At the HSE06-D3(BJ)//r2SCAN+rVV10 level, the reaction C5H9O2* + H2O → tBuCOOH + OH* at a full inhibitor layer of pivalic acid (bound by tBuCOOH + OH* → C5H9O2* + H2O; 2.8 per nm²) on amorphous SiO2 with 4.1 OH per nm² (1.45 nm² cell) (remark: r2SCAN+rVV10 missed its lab check on layers' densities and losses; one patch of a glass that a learned potential made; the slab has a lower form) shows a reaction energy to the adsorbed products, relative to the separated reactants of -0.38 eV, an overall reaction energy, separated reactants to separated products of 0.30 eV and a ΔE_des (gaseous product) of 0.67 eV. At the RPBE//rev-vdW-DF2 level, the reaction cyclo[C(C)CHCHCHCH]* → cyclo[C(C)CCHCHCH]* + H* on Ru(0001) (remark: not checked against measurements) shows an energy of reaction with all species adsorbed separately of 0.34 eV. According to r2SCAN+rVV10//rev-vdW-DF2, the reaction Mo((CH3)3CN)2(NH3)* → Mo((CH3)3CN)(NH3)* + (CH3)3CN* on Mo/N-terminated β-Mo2N(001) (remark: this method puts whole depositions too far uphill; the program warned about an electronic state) has an energy of reaction with all species adsorbed separately of 0.61 eV. According to ωB97M-V//r2SCAN+rVV10, the reaction O-H* + Hf(NMe2)4 → O-Hf(NMe2)3* + HNMe2 (Hf(NMe2)4 = tetrakis(dimethylamido)hafnium) at a full inhibitor layer of hexanethiol (bound by HexSH + OH* → C6H13S* + H2O; 4.2 per nm²) on a-HfO₂ (6.7 OH/nm²) (slab cell with a surface area of 1.19 nm²) (remark: not checked against measurements; one patch of a glass that a learned potential made) has a reaction energy to the adsorbed products, relative to the separated reactants of 1.12 eV and an overall reaction energy, separated reactants to separated products of -0.21 eV. At the ωB97M-V//r2SCAN+rVV10 level, the reaction Zn (adatom) + Ga (top layer) → Zn (top layer) + Ga (adatom) (an adatom's exchange into the top layer) on clean GaN (101̄0) facet (lateral cell area of 1.32 nm²) (remark: not checked against measurements) shows an energy of reaction of -0.31 eV. According to rev-vdW-DF2//r2SCAN+rVV10, the reaction MoOCl4 → MoOCl3* + Cl* on amorphous MoO3 with 4.1 OH per nm² (a model of molybdenum's native oxide) (1.46 nm² cell) (remark: not checked against measurements; one patch of a glass that a learned potential made) has a reaction energy to the adsorbed products, relative to the separated reactants of -0.85 eV. At the rev-vdW-DF2 level, the dissociation of adsorbed CH₃NHCH₂ into adsorbed CH₃NHCH and H on the Al/Co-terminated CoAl(110) surface (remark: not checked against measurements) shows an energy of reaction with all species adsorbed separately of -0.35 eV. According to rev-vdW-DF2, the reaction Ti(N(CH3)2)2Cl2* + SiI3* → Ti(N(CH3)2)2Cl* + SiClI3* on Si-terminated C54-TiSi2(111) (remark: this method puts whole depositions too far uphill) has an energy of reaction with all species adsorbed separately of 1.44 eV. According to HSE06-D3(BJ)//r2SCAN+rVV10, the reaction pyridine → C5H5N(H)* (in which the surface's O-H bond parts, with what it took from the surface in brackets) on amorphous WO₃ surface bearing 4.1 OH groups per square nanometer, a model of the native oxide on W metal (slab cell with a surface area of 1.46 nm²) (remark: not checked against measurements; one patch of a glass that a learned potential made) has a reaction energy to the adsorbed products, relative to the separated reactants of -1.48 eV. According to r2SCAN+rVV10//rev-vdW-DF2, the reaction Al(CH3CH(CH3)O)(N(CH3)2)2* → Al(N(CH3)2)2* + CH3CH(CH3)O* on Al-terminated γ-TiAl(110) (remark: this method puts whole depositions too far uphill; the slab's lower magnetic state isn't used) has an energy of reaction with all species adsorbed separately of 0.12 eV. At the r2SCAN+rVV10//rev-vdW-DF2 level, the reaction Ru(acac)2(CO)2* + H* → Ru(acac)(CO)2* + Hacac* on Ru/Si-terminated CsCl-type RuSi(110) (Hacac: acetylacetone (enol), acac: acetylacetonate) (remark: this method puts whole depositions too far uphill) shows an energy of reaction with all species adsorbed separately of -1.49 eV. According to r2SCAN+rVV10//rev-vdW-DF2, the dissociation of adsorbed SiIN(C(CH₃)(NCH(CH₃)₂))(CH(CH₃)₂) into adsorbed iPr-amd and adsorbed SiI on Co/Si-terminated CoSi(100) (iPr-amd: N,N'-diisopropylacetamidinate) (remark: not checked against measurements; the slab's lower magnetic state isn't used) has an energy of reaction with all species adsorbed separately of -0.45 eV. At the rev-vdW-DF2 level, the MoO₂(C₂H₅)Cl + H → MoO₂Cl + C₂H₆ reaction with all species adsorbed on Mo(110) (remark: this method puts whole depositions too far uphill) shows an energy of reaction with all species adsorbed separately of 0.41 eV. According to optB88-vdW//rev-vdW-DF2, the fragmentation of adsorbed Al(C₂H₅)₂F into Al(C₂H₅)F and C₂H₅ adspecies on Al-terminated Al₃Ta(110) (remark: this method puts whole depositions too far uphill) has an energy of reaction with all species adsorbed separately of 0.21 eV. At the RPBE//rev-vdW-DF2 level, the dissociation of adsorbed CH₃C(CH₂)NH into adsorbed CH₃C(CH₂)N and H on the Ni/Si-terminated NiSi(111) surface (remark: not checked against measurements) shows an energy of reaction with all species adsorbed separately of -0.06 eV. At the rev-vdW-DF2 level, the NH₃ + F → NH₂ + HF reaction with all species adsorbed on Rh(211) (remark: not checked against measurements) shows an energy of reaction with all species adsorbed separately of 0.29 eV. At the r2SCAN+rVV10//rev-vdW-DF2 level, the reaction CCHCH2CH(O)CHC* → CCHCH(O)CH2CC* + H* on W(110) (remark: not checked against measurements) shows an energy of reaction with all species adsorbed separately of -1.18 eV. At the optB88-vdW//rev-vdW-DF2 level, the reaction Sc(cyclo[C(CH2)CHCHCHCH])* → Sc* + cyclo[C(CH2)CHCHCHCH]* on Al/Sc-terminated Al3Sc(111) precovered with 12.1 N per nm² (1.16 nm² cell) (remark: this method puts whole depositions too far uphill; the surface itself rearranges; the layer rearranges into a lower form than its reference; the layer rearranges into a higher form than its reference, and a lower one may exist; the layer has a lower arrangement that the search missed; may include a further rebuilding of the surface) shows an energy of reaction with all species adsorbed separately of 0.00 eV. At the rev-vdW-DF2 level, C₂H₄(ads) → 2 CH₂(ads) on NbSi₂(101̄2) with Si termination (remark: not checked against measurements) shows an energy of reaction with all species adsorbed separately of -0.31 eV. According to rev-vdW-DF2, the reaction AlCl2I* → AlCl2* + I* on Al-terminated θ-CuAl2(001) (remark: this method puts whole depositions too far uphill) has an energy of reaction with all species adsorbed separately of 0.03 eV. At the optB88-vdW//rev-vdW-DF2 level, the dissociation of adsorbed CH₂CHCH into adsorbed CH₂CHC and H on Ir(211) (remark: not checked against measurements) shows an energy of reaction with all species adsorbed separately of -0.14 eV. According to optB88-vdW//rev-vdW-DF2, the surface reaction Ru(CH₃CH(CH₂)CH₃)F₄(ads) → RuF₄(ads) + CH₃CH(CH₂)CH₃(ads) on Al-terminated RuAl(100) (remark: this method puts whole depositions too far uphill) has an energy of reaction with all species adsorbed separately of -0.32 eV. According to r2SCAN+rVV10//rev-vdW-DF2, splitting of chemisorbed CCN into adsorbed C2 and a nitrogen adatom on Si-terminated NiSi₂(111) (remark: not checked against measurements) has an energy of reaction with all species adsorbed separately of 1.54 eV. According to optB88-vdW//rev-vdW-DF2, the reaction CO* → C* + O* on Si-terminated CoSi2(111) precovered with 3.6 CO per nm² (lateral cell area: 1.12 nm²) (remark: not checked against measurements) has an energy of reaction with all species adsorbed separately of 1.53 eV. At the rev-vdW-DF2//r2SCAN+rVV10 level, the reaction Ru(PhEt)(Et-chd) → Ru(PhEt)* + Et-chd* (Ru(PhEt)(Et-chd) = (1-ethyl-1,4-cyclohexadiene)(ethylbenzene)ruthenium) at a full inhibitor layer of acetic acid (bound by AcOH → C2H3O2* + ½ H2; 5.6 per nm²), less one molecule per cell, on pristine TiN(100) (slab cell with a surface area of 1.78 nm²) (remark: not checked against measurements) shows a reaction energy to the adsorbed products, relative to the separated reactants of -0.66 eV. At the rev-vdW-DF2 level, the MoSi₂(101̄1) surface reaction MoH₂* → MoH* + H* (hexagonal crystal structure, Si-terminated slab) (remark: this method puts whole depositions too far uphill; the surface itself rearranges; an adsorbed atom has sunk below the surface) shows an energy of reaction with all species adsorbed separately of -0.03 eV. According to rev-vdW-DF2, the reaction Ni(CH2CHCH)* → Ni* + CH2CHCH* on Al/Ni-terminated NiAl(110) precovered with 6.4 Al(CH3) per nm² (0.94 nm² cell) (remark: this method puts whole depositions too far uphill; the layer rearranges into a higher form than its reference, and a lower one may exist; an adsorbed state may be short-lived) has an energy of reaction with all species adsorbed separately of -0.32 eV. According to rev-vdW-DF2//r2SCAN+rVV10, the reaction N-H* + Ru(EtCp)2 → N-Ru(EtCp)* + EtCpH (Ru(EtCp)2 = bis(ethylcyclopentadienyl)ruthenium) at a full inhibitor layer of acetic acid (bound by AcOH + NH2* → C2H3O2* + NH3; 4.3 per nm²), less one molecule per cell, on amorphous Si3N4 with 4.3 NH2 and 4.3 NH per nm² (1.16 nm² cell) (remark: not checked against measurements; its edge-sharing tetrahedra may be unusually reactive; one patch of a glass that a learned potential made; the separated products may be too high; the slab has a lower form) has an overall reaction energy, separated reactants to separated products of 2.57 eV. According to rev-vdW-DF2, the reaction CuO(hfac)* → Cu(hfac)* + O* on Cu(111) (hfac: hexafluoroacetylacetonate) (remark: this method puts whole depositions too far uphill) has an energy of reaction with all species adsorbed separately of 0.14 eV. At the optB88-vdW//r2SCAN+rVV10 level, the reaction [C2H3O2]* + HfCl4 → Cl* + [C2H3O2]HfCl3* at a full inhibitor layer of acetic acid (bound by AcOH + OH* → C2H3O2* + H2O; 5.7 per nm²) on OH-covered wurtzite CoO(0001) (5.7 bridging OH/nm²) as a model for the native oxide on Co (slab cell with a surface area of 1.40 nm²) (remark: not checked against measurements; in the adsorbed product the ligand only bridges to the surface; this method nearly closes the oxide's gap) shows a reaction energy to the adsorbed products, relative to the separated reactants of -1.47 eV. At the r2SCAN+rVV10 level, the etch step *PtF + *F → PtF2(g) (the Pt is an adatom, and takes F from the terrace) on Pt(111) at a terrace loading of 0.9 F/nm² (A = 1.07 nm² per surface cell) (remark: not checked against measurements; its electronic state is in doubt) shows a reaction energy to the most stable adsorbed product state found of -0.13 eV. According to optB88-vdW//rev-vdW-DF2, the reaction MoH2(Cp)* → MoH2* + (Cp)* on Si-terminated Mo3Si(110) (remark: this method puts whole depositions too far uphill) has an energy of reaction with all species adsorbed separately of 1.65 eV.